Calculated properties

Within HSE06, Ti substituting for Y (next to 3 Ca, 12 Mg and 1 Y) in CaMg8Y3 (P3m1) (1 in 9) (remark: doubtful) is found to have a net spin moment of the cell of 2.82 μB.
A neutral H interstitial in In5Al2PAs6 (Imm2) (28-atom cell) was studied in LDA (remark: doubtful), where its net spin moment of the cell equals 0.000 μB and its largest spin moment on one atom equals 0.000 μB.
Se substituting for As in CaMn2As2 (P-3m1) (1 in 12) was studied in r2SCAN (remark: doubtful: the smearing may have much effect on the result), where its net spin moment of the cell equals 0.130 μB.
Mo substituting for Mg in wolframite-type MgWO4 (P2/c) (1 in 4) was studied in r2SCAN, where its net spin moment of the cell equals 4 μB.
Within PBEsol, Li-site Mn (12-fold site) in Li8PtO6 (R-3) (x_Mn = 6.25%) is found to have a net spin moment of the cell of 4 μB and a largest spin moment on one atom of 3.116 μB.
Within r2SCAN+rVV10, S-site Te in tavorite-type LiFeSO4F (site fraction 1/4) (remark: doubtful: the moment doesn't fit the electron count, so bands are partly filled on this k-mesh) is found to have a net spin moment of the cell of 0.927 μB and a largest spin moment on one atom of 3.788 μB.
A neutral Ga monovacancy (site 6 of 7) in Ga7P6Sb (R3m) (42 atoms/cell) was studied in LDA (remark: doubtful: the moment doesn't fit the electron count, so bands are partly filled on this k-mesh), where its net spin moment of the cell equals 0.781 μB and its largest spin moment on one atom equals 0.136 μB.
Within r2SCAN, O-site F (next to 1 V) in FeVO4 (Imma) (site fraction 1/16) is found to have a net spin moment of the cell of 1 μB and a largest spin moment on one atom of 3.971 μB.
Mg-site Hf in MgLa2GeO6 (R-3) (site fraction 1/4) was studied in SOGGA (remark: doubtful: the moment doesn't fit the electron count, so bands are partly filled on this k-mesh), where its net spin moment of the cell equals 1.515 μB and its largest spin moment on one atom equals 0.493 μB.
Within PBEsol, O-site N (site 5 of 5) in SrBiAsO5 (P-1) (site fraction 1/30) is found to have a net spin moment of the cell of 1 μB and a largest spin moment on one atom of 0.389 μB.
Nb-site Ge in m-LaNbO4 (site fraction 1/4) was studied in PBEsol, where its net spin moment of the cell equals 1 μB and its largest spin moment on one atom equals 0.127 μB.
Within r2SCAN, a neutral He interstitial in Mg2CuAs2O8 (P-1) (26-atom cell) is found to have a net spin moment of the cell of 2 μB and a largest spin moment on one atom of 0.701 μB.